DFT results

With DFT-r2SCAN, we obtain for Si on La's site next to a vacancy of La in hexagonal La2O3 (P-3m1) (charge -2, C1 but nearly Cs symmetry, local vibrational mode: the 2nd highest of 5, mainly a stretch of O-Si) a share of the mode's kinetic energy (on an O 1.65 Å from the defect's Si) of 0.50, a share of the mode's kinetic energy (on the defect's Si) of 0.30, a share of the mode's kinetic energy (on an O 1.64 Å from the defect's Si) of 0.16 and an angle of the motion from the c axis (for the defect's Si) of 39 degrees.
With DFT-r2SCAN, we obtain for the C-H pair (C_As–Hᵢ) in AlAs (charge 0, C3v symmetry, local vibrational mode: the 8th highest of 9, mostly of atoms other than the defect's H and C, in a phonon gap) a share of the mode's kinetic energy (on an Al 2.02 Å from the defect's C, the highest in share of 3 such) of 0.25, a share of the mode's kinetic energy (on an Al 2.02 Å from the defect's C, the 2nd highest in share of 3 such) of 0.25, a share of the mode's kinetic energy (on an Al 2.02 Å from the defect's C, the 3rd highest in share of 3 such) of 0.24, a share of the mode's kinetic energy (on a nearby As, the highest in share of 3 such) of 0.04, a share of the mode's kinetic energy (on a nearby As, the 2nd highest in share of 3 such) of 0.04 and a share of the mode's kinetic energy (on a nearby As, the 3rd highest in share of 3 such) of 0.04.
With DFT-r2SCAN, we obtain for the N-vacancy pair (N_O–V_O) in Cu₂O (Pn3̄m) (charge -1, Cs but nearly C3v symmetry, local vibrational mode: the highest of 3) (remark: the structure may be metastable in r2SCAN) a share of the mode's kinetic energy (on the defect's N) of 0.81, a share of the mode's kinetic energy (on a Cu 1.81 Å from the defect's N) of 0.08, a share of the mode's kinetic energy (on a Cu 1.80 Å from the defect's N, the higher in share of 2 such) of 0.05, a share of the mode's kinetic energy (on a Cu 1.80 Å from the defect's N, the lower in share of 2 such) of 0.02 and an angle of the motion from a ⟨110⟩ direction (for the defect's N) of 24 degrees.
With DFT-r2SCAN, we obtain for the C-Si pair (C_As–Si_Ga) in GaAs (charge 0, C3v symmetry, local vibrational mode: the highest of 4, shared by the defect's C and Si) a share of the mode's kinetic energy (on the defect's C) of 0.82, a share of the mode's kinetic energy (on the defect's Si) of 0.17 and an angle of the motion from a ⟨111⟩ direction (for the defect's C) of 0 degrees.
Calculations on the Mg-Ti pair (Mg_Si–Ti_Si) in 4H-SiC (4H polytype, charge 0, C1 symmetry, local vibrational mode: the 2nd highest of 4, mostly of atoms other than the defect's Mg, in a phonon gap) with DFT-r2SCAN (remark: the ground state's spin is unsure) yield a share of the mode's kinetic energy (on a C 2.12 Å from the defect's Mg, the higher in share of 2 such) of 0.49, a share of the mode's kinetic energy (on a C 2.12 Å from the defect's Mg, the lower in share of 2 such) of 0.09, a share of the mode's kinetic energy (on a nearby Si, the higher in share of 2 such) of 0.07, a share of the mode's kinetic energy (on a nearby Si, the lower in share of 2 such) of 0.06 and a share of the mode's kinetic energy (on the defect's Mg) of 0.02.
With DFT-r2SCAN, we obtain for the Ag-Li pair (Ag_Zn–Liᵢ) in ZnO (charge 0, Cs symmetry, local vibrational mode: the 2nd highest of 6) (remark: may lie within the host's longitudinal optical band) a share of the mode's kinetic energy (on an O 1.83 Å from the defect's Li) of 0.32, a share of the mode's kinetic energy (on an O 1.82 Å from the defect's Li) of 0.31 and a share of the mode's kinetic energy (on the defect's Li) of 0.16.
With DFT-r2SCAN, we obtain for the H-H pair (Hᵢ–Hᵢ) in alpha-SnO (P4/nmm) (charge 0, C4v symmetry, local vibrational mode: the highest of 3, mainly a stretch of H-H) a share of the mode's kinetic energy (on the other of the defect's two H) of 0.53, a share of the mode's kinetic energy (on one of the defect's two H) of 0.47 and an angle of the motion from the c axis (for the other of the defect's two H) of 1 degrees.
With DFT-r2SCAN, we obtain for the Zn-Be pair (Zn_Ga–Beᵢ) in GaN (charge +1, Cs symmetry, local vibrational mode: the 5th highest of 7, in a phonon gap) a share of the mode's kinetic energy (on a Ga 2.61 Å from the defect's Be) of 0.02 and an angle of the motion from the c axis (for the defect's Be) of 8 degrees.